DFT results

According to HISS, Hf2PtS6 (space group P-3m1) has a calculated direct band gap of 2.628 eV.
According to DFT-HSE06, zircon-type hafnium(IV) silicate (uniaxial strain ∥ [110]: -3%, transverse dimensions constant) has a calculated direct band gap of 7.847 eV.
According to r2SCANh+SOC, Zn4CdSe4Te (space group Cm) (with the lattice vectors of MgZn4Se4Te) has a calculated direct band gap of 1.881 eV.
At the HISS level, SnCoMnTi (space group F-43m) (biaxially strained by +1.5% in the (001) plane) shows a calculated direct band gap of 1.774 eV, an energy relative to the unstrained structure of 7.950 meV atom⁻¹ and a mean in-plane stress σ_∥ (positive = tensile) of 6.230 GPa.
According to DFT-r2SCAN, HP3-silicon(IV) sulfide ((110)-plane biaxial strain: +1.6%, cell clamped out of plane) has a calculated direct band gap of 3.729 eV.
At the DFT (LDA) level, ilmenite CdSnO3 (space group R-3) shows a calculated direct band gap of 1.113 eV. In the lab, it shows a band gap of 3.07 eV (ilmenite).
According to PBEsol+D3(BJ), ZnMg3STe3 (space group R3m) has a calculated direct band gap of 1.776 eV.
At the DFT (LDA) level, RhHfAs (space group F-43m) (with the lattice vectors of TiRhAs) shows a calculated direct band gap of 0.973 eV.